DFT results

compound & symmetry & system & theory & remark & result \\
\hline
Al2SbAs & P-4m2 & I on Sb's site, an ordered alloy & r²SCAN+rVV10 with HSE06 band edges & a charge may not be stable & zero-phonon transition energy for hole capture by the q = +1 defect 1.12 eV; E$_{rel}$ (h⁺ capture at q = +1) 0.46 eV; average phonon energy for hole capture in charge state +1 22 meV; lower limit of the Huang-Rhys parameter for hole capture at q = +1 20.9; classical barrier for nonradiative hole capture in charge state +1 0.23 eV; PL band width W(300 K) for hole capture by the +1 state 0.37 eV \\
rock-salt PbSe & Fm$\bar{3}$m & Pt dopant on a Pb site & r²SCAN+rVV10 with HSE06 band edges & a lower state may be missing; this method missed its lab check on levels & ZPL energy for electron capture by the +2 charge state 0.47 eV; relaxation energy for electron capture in charge state +2 0.27 eV; avg. phonon energy (e⁻ capture at q = +2) 10 meV; S (Huang–Rhys, lower bound) for e⁻ capture at q = +2 26.8; configuration-coordinate crossing-point barrier for electron capture by the +2 charge state 0.04 eV \\
rhombohedral perovskite LaAlO$_3$ & - & vanadium dopant on an Al site & r²SCAN with HSE06 band edges & this method missed its lab check on levels & zero-phonon transition energy for hole capture by the q = 0 defect 3.03 eV; E$_{rel}$ (h⁺ capture at q = 0) 0.91 eV; average phonon energy for hole capture in charge state 0 82 meV; lower limit of the Huang-Rhys parameter for hole capture at q = 0 11.1; classical barrier for nonradiative hole capture in charge state 0 1.22 eV; PL band width W(300 K) for hole capture by the 0 state 0.67 eV \\
Si$_2$CN$_4$ & Aea2 & Se dopant on a N site, site 8b, first coordination shell 1 × C, average site–C distance 1.21 Å & r²SCAN with HSE06 band edges & this method missed its lab check on levels & ZPL energy for electron capture by the +1 charge state 3.27 eV; relaxation energy for electron capture in charge state +1 1.54 eV; avg. phonon energy (e⁻ capture at q = +1) 95 meV; S (Huang–Rhys, lower bound) for e⁻ capture at q = +1 16.2; configuration-coordinate crossing-point barrier for electron capture by the +1 charge state 0.48 eV; emission bandwidth at 300 K for electron capture by a center of charge +1 0.92 eV \\